Calculated properties

Formula, Case, Method, Result
[Bi(C4H3O6)(H2O)3] in aqueous solution, "roughly octahedral, singlet, ligand bound by 1 alcohol O and 2 carboxyl O, protonated at alcohol O; ligand, in any protonation state: L-tartrate", B3LYP-D4/C-PCM with no outer waters, bond distance d(O–H) for the H with the most positive atomic charge 0.972 angstrom; vibrational zero-point energy 393.2 kJ/mol; coordination number of the Bi center 6
[Sc(SO4)2(H2O)4]⁻ in aqueous solution, "pentagonal bipyramidal, singlet, ligand bound by 3 sulfuryl O; ligand, in any protonation state: sulfate", B3LYP-D4/C-PCM with no outer waters, bond distance d(O–H) for the H with the most positive atomic charge 0.971 angstrom; vibrational zero-point energy 352.4 kJ/mol; coordination number of the Sc center 7